| Crystal | Symmetry | Theory | Result |
|---|---|---|---|
| Hf2MnCo2 | Immm, No. 71 | r2SCAN | hafnium 5d density of states at the Fermi energy per eV per hafnium atom 0.63; manganese 3d density of states at the Fermi energy per eV per manganese atom 0.42; cobalt 3d density of states at the Fermi energy per eV per cobalt atom 0.56 |
| Rh3P2 | P-4m2 | r2SCAN | rhodium 4d density of states at the Fermi energy per eV per rhodium atom 0.50; phosphorus 3p density of states at the Fermi energy per eV per phosphorus atom 0.23 |
| Ti3Co2Ir | P4/mmm, No. 123 | r2SCAN | titanium 3d density of states at the Fermi energy per eV per titanium atom 0.93; cobalt 3d density of states at the Fermi energy per eV per cobalt atom 0.22; iridium 5d density of states at the Fermi energy per eV per iridium atom 0.20 |
| Sc2HfCo3 | P4/mmm | r2SCAN | scandium 3d density of states at the Fermi energy per eV per scandium atom 0.29; hafnium 5d density of states at the Fermi energy per eV per hafnium atom 0.35; cobalt 3d density of states at the Fermi energy per eV per cobalt atom 0.15 |
| anti-CdI2-type disilver monofluoride | - | r2SCAN | silver 4d density of states at the Fermi energy per eV per silver atom 0.033; fluorine 2p density of states at the Fermi energy per eV per fluorine atom 0.043 |
| beta-ErH2 | Fm-3m | r2SCAN | erbium 5d density of states at the Fermi energy per eV per erbium atom 0.54; hydrogen 1s density of states at the Fermi energy per eV per hydrogen atom 0.005 |
| HfFeSi2 | Immm | r2SCAN | hafnium 5d density of states at the Fermi energy per eV per hafnium atom 0.43; iron 3d density of states at the Fermi energy per eV per iron atom 0.81; silicon 3p density of states at the Fermi energy per eV per silicon atom 0.14 |
| Hf3VIn2C2 | P3m1, No. 156 | r2SCAN | hafnium 5d density of states at the Fermi energy per eV per hafnium atom 0.33; vanadium 3d density of states at the Fermi energy per eV per vanadium atom 1.18; indium 5s density of states at the Fermi energy per eV per indium atom 0.023; indium 5p density of states at the Fermi energy per eV per indium atom 0.13; carbon 2p density of states at the Fermi energy per eV per carbon atom 0.044 |
| MgIn5Ga2 | I4/mmm, No. 139 | r2SCAN | indium 5s density of states at the Fermi energy per eV per indium atom 0.13; indium 5p density of states at the Fermi energy per eV per indium atom 0.36; gallium 4s density of states at the Fermi energy per eV per gallium atom 0.11; gallium 4p density of states at the Fermi energy per eV per gallium atom 0.37 |
| Sc6NiRh2 | Fmmm | r2SCAN | scandium 3d density of states at the Fermi energy per eV per scandium atom 0.66; nickel 3d density of states at the Fermi energy per eV per nickel atom 0.64; rhodium 4d density of states at the Fermi energy per eV per rhodium atom 0.39 |
| Ca2Ru2Si2C | C2/m, No. 12 | r2SCAN | calcium 3d density of states at the Fermi energy per eV per calcium atom 0.28; ruthenium 4d density of states at the Fermi energy per eV per ruthenium atom 0.47; silicon 3p density of states at the Fermi energy per eV per silicon atom 0.24; carbon 2p density of states at the Fermi energy per eV per carbon atom 0.18 |
| Dy2Ni2Al | Immm, No. 71 | r2SCAN | dysprosium 5d density of states at the Fermi energy per eV per dysprosium atom 0.51; nickel 3d density of states at the Fermi energy per eV per nickel atom 0.45; aluminum 3p density of states at the Fermi energy per eV per aluminum atom 0.60 |
| ScHfRhCu | F-43m, No. 216 | r2SCAN | scandium 3d density of states at the Fermi energy per eV per scandium atom 0.57; hafnium 5d density of states at the Fermi energy per eV per hafnium atom 0.97; rhodium 4d density of states at the Fermi energy per eV per rhodium atom 0.34; copper 3d density of states at the Fermi energy per eV per copper atom 0.14 |
| Ca3Ni7Pt2 | R-3m, No. 166 | r2SCAN | calcium 3d density of states at the Fermi energy per eV per calcium atom 0.14; nickel 3d density of states at the Fermi energy per eV per nickel atom 0.70; platinum 5d density of states at the Fermi energy per eV per platinum atom 0.36 |
| Ca3Ag3In8 | Immm, No. 71 | r2SCAN | calcium 3d density of states at the Fermi energy per eV per calcium atom 0.24; silver 4d density of states at the Fermi energy per eV per silver atom 0.036; indium 5s density of states at the Fermi energy per eV per indium atom 0.036; indium 5p density of states at the Fermi energy per eV per indium atom 0.24 |
| Ni2PtAl | P4/mmm, No. 123 | r2SCAN | nickel 3d density of states at the Fermi energy per eV per nickel atom 0.56; platinum 5d density of states at the Fermi energy per eV per platinum atom 0.23; aluminum 3p density of states at the Fermi energy per eV per aluminum atom 0.13 |